Simulation summary

Calculations on HfNbNiGe$_{2}$ (No. 12) with DFT (r2SCAN) yield a maximum ρλ over the transport axes of 31.2 ×10⁻¹⁶ Ω m². With r²SCAN+U+rVV10, we obtain for Tl$_{2}$GaVCl$_{6}$ (No. 2) an energy offset ΔE to the next same-spin valence band of 0.04 eV.